DFT results

vdW-DF predicts that an atomically thin sheet of FeSbSe$_4$ (remark: not the ground state) has a density of states within about 0.2 eV of the Fermi level of 0.692 states/eV per atom, a spin polarisation near the Fermi level of -33.00 % and a largest spin moment on one atom of 1.869 μB.